Computed values

breaking of the Si-N bond by HF₂⁻(aq) in SiN_x modeled as the cluster Si(OH)₃-NHSi(OH)₃, extra explicit waters: 3, etchant: 1 M, mechanism: associative | r²SCAN-D4/SMD//B3LYP-D4 (remark: this method missed its lab check; the change with temperature is unreliable; ωB97M-V's Si-N barriers are far below those from measured etch rates) | lg(k/s⁻¹) per bond from Eyring theory at 80 °C and c(etchant) = 1 mol/L: 6.3
the aqueous cleavage of the Si-Si bond of SiH3-SiH3 (a cluster model of silicon) by H2F3⁻, 3 further explicit waters, etchant at 1 mol/L, associative path | PBE0-D3(BJ)/SMD//B3LYP-D4 (remark: this method missed its lab check; the change with temperature is unreliable) | lg(k/s⁻¹) per bond from Eyring theory at 80 °C and c(etchant) = 1 mol/L: -2.6